DFT results

Q: What does r²SCAN give for hexagonal Zr6GaSi [P-6m2]?
A: The computed energy gap is 0.00 eV.

Q: What does GGA-PBEsol give for tetragonal Pd2Ge [P4/nmm]?
A: The DOS within ~0.2 eV of EF is 0.179 states/eV per atom.

Task: estimate the WC result for InAs [P-6m2].
Answer: DOS within ~0.2 eV of EF 0.530 states/eV per atom

Q: What does optB86b-vdW give for orthorhombic Li3Ag2Cu [Amm2]?
A: The DOS within ~0.2 eV of EF is 0.311 states/eV per atom.

Task: estimate the GGA-PBEsol result for tetragonal Cu2ZnVS4 [I-42m] (at the lattice parameters of Cu2ZnSnS4) (remark: doubtful: it relaxed to a cell whose proportions differ from the given one's by over 8%).
Answer: DOS within ~0.2 eV of EF 0.370 states/eV per atom, spin polarisation near the Fermi level 99.94 % and maximum atom-resolved spin moment 0.994 Bohr magnetons

Task: estimate the PET-OMat-S (machine-learned potential) result for YRuPt [Imma].
Answer: G_VRH 63.51 GPa, E_VRH 167.7 GPa, ν (Hill average) 0.320, isotropic aggregate VP 4.550 km/s, transverse sound velocity vt of the polycrystalline aggregate 2.341 km/s and Debye temperature (elastic) 295.7 K

Q: What does BEEF-vdW give for BaSrNb4O12 [P2/m] (-1.2% biaxial strain in the (100) plane)?
A: The effective mass of electrons is 0.99 m₀.

Task: estimate the HSE06 result for trigonal Co2Mg3 [P-3m1] (at the lattice parameters of Co2In3).
Answer: computed energy gap 0.00 eV

Q: What does PET-OMat-S (machine-learned potential) give for Ta2W2Co [I4/mmm] (remark: not the ground state; without LO-TO splitting)?
A: The highest Γ-point phonon frequency is 202 cm⁻¹.

Task: estimate the LDA result for cubic LaHg2Cd [Fm-3m] (remark: doubtful).
Answer: DOS within ~0.2 eV of EF 0.361 states/eV per atom and Fermi-surface average of vF 9.950 10⁵ m/s

Task: estimate the vdW-DF-C09 result for tetragonal MnRu4Pb3 [I4/mmm].
Answer: magnetic moment 0.00 μB/atom

Task: estimate the PET-OMAD-S (machine-learned potential) result for Sr2IrPt3Al4 [P-4m2].
Answer: mean atomic volume 19.0 Å³ per atom

Task: estimate the r²SCAN+rVV10 result for C10H10Au2Cl2N2Se2 [P-1].
Answer: E_f -0.03 eV per atom

Task: estimate the GGA-PBEsol result for cubic ordered Mg0.25Hg0.75S [P-43m].
Answer: min. optical phonon freq. at Γ (imag. as negative) 20.30 cm⁻¹

Q: What does GGA-PBEsol give for rhombohedral HfSc3Zn2Al6 [R3m]?
A: The DOS within ~0.4 eV of EF is 0.641 states/eV per atom.

Task: estimate the HLE17 result for orthorhombic NiGaF5 [Immm] (remark: doubtful).
Answer: hole effective mass mh* harmonically averaged over directions 8.008 m₀

Task: estimate the rev-vdW-DF2 result for trigonal HfPtVS6 [P-31c].
Answer: mean atomic volume 19.6 Å³ per atom

Q: What does HSE06 give for orthorhombic Hf3Rh [Cmcm] (at the lattice parameters of Ti3Rh)?
A: The computed energy gap is 0.00 eV.

Q: What does GGA-PBEsol give for monoclinic Fe2PdMn6 [C2/m] (biaxial ε∥ = +0.8%, (001) plane) (remark: not the ground state; doubtful)?
A: The computed energy gap is 0.00 eV.

Task: estimate the SevenNet-0 (machine-learned potential) result for tetragonal ScGeTaO6 [P42nm].
Answer: min. optical phonon freq. at Γ (imag. as negative) 77.96 cm⁻¹

Q: What does optPBE-vdW give for monoclinic Mg3Pb3Cu4In4 [C2/m] (C2/m-type order, 75% pairs of dissimilar atoms) (remark: doubtful: it includes the strain energy of another functional's geometry)?
A: The E − E(C2/m order, 100% unlike pairs) is 3.917 meV atom⁻¹.

Task: estimate the r²SCAN result for NiRh2S4 [Fd-3m].
Answer: E_f -0.59 eV per atom

Q: What does r²SCAN give for V2Sn [I4/mmm] (+4.5% biaxial strain in the (001) plane)?
A: The out-of-plane strain normal to (001) is -4.194 %.

Task: estimate the MEAM (force field) result for hexagonal MnCo7 [P-6m2].
Answer: mean atomic volume 11.1 Å³ per atom